Within HSE, interstitial H near the interface of amorphous Al2O3 on β-Ga2O3(-201) (0.0 Å into the β-Ga2O3 from interface 2, bonded to 1 O at charge +1, bonded to 1 Ga at charge -1) (remark: one site in one model; one charge is only metastable; the H stays a proton, with its electrons on the stack's own atoms; this method missed its lab check; includes rebonding) is found to have a vertical level above valence band of β-Ga2O3 (charge 0 to +1) of 2.96 eV, a relaxation energy after the vertical transition (charge 0 to +1) of 2.17 eV and a mass-weighted displacement ΔQ between the charge states (+1/0) of 5.8 amu^½ Å.